Simulation summary

At the r²SCAN+rVV10 level, SbCl3 (space group Pnma, #62) shows an electron effective mass m* of 1.20 m₀.
According to r²SCAN, GeO2 (space group I4/m, #87) has an electron effective mass m* of 0.35 m₀.
At the r²SCAN+U level, V2Gd2O7 (space group P-1, #2) shows an electron effective mass m* of 8.40 m₀.
At the r²SCAN+rVV10 level, C13H15NO3 (space group P-1, #2) shows an electron effective mass m* of 40.00 m₀.
According to r²SCAN, SmSrLiS3 (space group C2/m, #12) has an electron effective mass m* of 0.44 m₀.
At the r²SCAN+rVV10 level, Sn2MnSbSe5 (space group Cmc2_1, #36) shows an electron effective mass m* of 0.47 m₀.
At the r²SCAN level, TiHgK2O4 (space group C2, #5) shows an electron effective mass m* of 1.10 m₀.
At the r²SCAN level, tilasite (CaMgAsO4F) shows an electron effective mass m* of 0.50 m₀.
At the r²SCAN+U level, CrFrF4 (space group P-62m, #189) shows an electron effective mass m* of 1.70 m₀.
At the r²SCAN level, CsAlS2O8 (space group P-3m1, #164) shows an electron effective mass m* of 0.52 m₀.
At the r²SCAN+U level, Fe4MnZnO8 (space group F-43m, #216) shows an electron effective mass m* of 1.60 m₀.
According to r²SCAN+rVV10, C10H17ON (space group P1, #1) has an electron effective mass m* of 2.90 m₀.
According to r²SCAN, LiAgCuCl4 (space group Imma) has an electron effective mass m* of 1.40 m₀.
According to r²SCAN+rVV10, YTbTl2S4 (space group P2/m, #10) has an electron effective mass m* of 1.00 m₀.
At the r²SCAN+rVV10 level, ErYNCl3 (space group C2/m) shows an electron effective mass m* of 1.50 m₀.
According to r²SCAN, RbNpP2O8 (space group P-3, #147) has an electron effective mass m* of 25.00 m₀.
According to r²SCAN+rVV10, C12H6Br2Cu2FeN8 (space group C2/c, #15) has an electron effective mass m* of 4.00 m₀.
At the r²SCAN+rVV10 level, BiLa3K4S8 (space group R-3m, #166) shows an electron effective mass m* of 0.84 m₀.
At the r²SCAN level, Nb2LiNaO4 (space group P-3m1, #164) shows an electron effective mass m* of 2.30 m₀.
According to r²SCAN+rVV10, RbTiPo2 (space group C2/c) has an electron effective mass m* of 1.60 m₀.
According to r²SCAN+rVV10, C10H4N2S2 (space group P-1, #2) has an electron effective mass m* of 2.80 m₀.
According to r²SCAN+rVV10, C12H13N2O8V (space group P-1, #2) has an electron effective mass m* of 5.60 m₀.
According to r²SCAN+rVV10, K2Sn(SH)6 (space group R-3) has an electron effective mass m* of 0.66 m₀.
According to r²SCAN+U+rVV10, MnAg2Cs2Cl6 (space group C2/m, #12) has an electron effective mass m* of 0.43 m₀.